DFT results

We ran HSE06-D3(BJ)//r2SCAN+rVV10 on the reaction O-H* + SiH2Cl2 → O-SiH2Cl* + HCl on amorphous Al2O3 with 7.2 OH per nm² (1.11 nm² cell) (remark: r2SCAN+rVV10 missed its lab check on barriers; a lower path may exist; an adduct forms first, over the path's highest saddle; one patch of a glass that a learned potential made; the saddle covers only part of the step; the slab has a lower form) and found that its transition-state energy of an earlier step on adsorption (relative to the separated reactants) is -0.50 eV.